| compound | space group | case | functional | remark | result |
|---|---|---|---|---|---|
| Cu4Ga3AlO8 | P2/m, No. 10 | Ag replacing Cu (AgCu) (site 1 of 2), 1 out of 8 | N12 | doubtful: it includes the strain energy of another functional's geometry | substitutional energy 0.62 eV |
| Sr2Cu4GeP3 | P-4m2, No. 115 | neutral missing Sr atom (VSr), pure-element reservoirs, 40-atom supercell | hybrid DFT (HSE06) | doubtful: it includes the strain energy of another functional's geometry | formation energy 4.03 eV |
| Cd5SSeTe3 | R3m, No. 160 | - | Stillinger-Weber (force field) | - | c44 22.47 GPa; polycrystalline Poisson's ratio ν (Hill average) 0.282; speed of sound (longitudinal, polycrystalline) 3.740 km/s; isotropic aggregate V_S 2.059 km/s; elastic-constant Debye temperature T_D 218.2 K |
| MnAu7 | C2/m | - | hybrid DFT (HSE06) | - | near-Fermi-level density of states (DOS, window half-width ≈ 0.4 eV) 0.238 states/eV per atom; near-E_F spin polarization 2.06 %; maximum site-projected spin moment 4.539 μB |
| AlSiP3 (001) | Pnma, No. 62 | 6.1 Å slab | DFT (r2SCAN) | - | computed electronic band gap 1.43 eV |
| MgFeIr2 | P4/mmm, No. 123 | neutral Fe antisite on the Ir site (FeIr), supercell size: 32 atoms | DFT (PBEsol) | - | near-Fermi-level density of states (DOS, window half-width ≈ 0.4 eV) 0.883 states/eV per atom; near-E_F spin polarization -1.25 %; net magnetic moment of the simulation cell (spin only) 1.961 μB; maximum site-projected spin moment 2.266 μB |
| D019 Ti3Sn (10-11) | - | 3.4 Å slab | DFT (r2SCAN) | - | average nearest-neighbor distance 2.645 Å; extent of the slab's atomic coordinates along the surface normal 2.376 Å; separation of the closest pair of atoms 2.442 Å |
| BaMgCu (100) | P4/nmm, No. 129 | 8.7 Å slab | DFT (r2SCAN) | - | average nearest-neighbor distance 2.868 Å; extent of the slab's atomic coordinates along the surface normal 6.598 Å; separation of the closest pair of atoms 2.611 Å |
| L12 Fe3Ge | - | Ir replacing Ge (IrGe), 1 out of 8 | DFT (PBEsol) | - | a-axis length 3.590 Å; average of the 12 shortest interatomic distances from the doping site 2.556 Å; relative change in volume per atom 0.520 % |
| TiSi4C5 | Cm | P substituting for Si (site 4 of 4), 1 in 12 | DFT (r2SCAN) | doubtful: the moment doesn't fit the electron count, so bands are partly filled on this k-mesh | computed maximum bandgap in the neighbourhood of the Fermi energy 1.639 eV; computed HOMO-LUMO energy gap ΔE_HL 0.000 eV |
| AuAg8 (100) | I4/mmm, No. 139 | 8.6 Å slab | hybrid DFT (HSE06) | - | near-Fermi-level density of states (DOS, window half-width ≈ 0.2 eV) 0.275 states/eV per atom |
| MgYHgTl | F-43m, No. 216 | - | DFT (r2SCAN) | doubtful: it includes the strain energy of another functional's geometry | E_form -0.41 eV/atom |